When an O atom (of a hydroxyl; neighbours Zn at 1.95 Å (which has 4 O), Zn at 2.07 Å (4 O), In at 2.35 Å (6 O); H at 0.969 Å; 0.97 Å from the defect) at interstitial H (charge +1; as a hydroxyl; nearest metals Zn at 2.4 Å, Zn at 2.5 Å, In at 2.7 Å, Ga at 3.5 Å and In at 3.6 Å) in amorphous InGaZnO4 of low density (5.24 g/cm³) (1 eV broadening, energy scale calibrated to ZnO's measured peak) is calculated with r2SCAN with a full core hole (remark: such values missed their lab check; a learned potential made the glass), the O K-edge absorption onset at a cross section of 0.25 Mb is 533.62 eV, the absorption-weighted mean photon energy ⟨E⟩ at the O K edge from 528 to 548 eV is 539.07 eV and the O K-edge NEXAFS peak energy (sole peak) is 535.9 eV.